Simulation summary

crystal; symmetry; system; functional; on-site force constant of P along the softest direction [eV/Å²]; on-site force constant of P along the intermediate principal axis [eV/Å²]; on-site spring constant k_max of phosphorus in the direction of greatest stiffness [eV/Å²]
beta-Ga2O3; C2/m; P on Ga's site, tetrahedral Ga site, charge +2; DFT-HSE06; 55.3; 60.6; 63.2
α-Al2O3; R-3c; P on Al's site, charge +2; DFT-r2SCAN; 33.8; 36.8; 36.8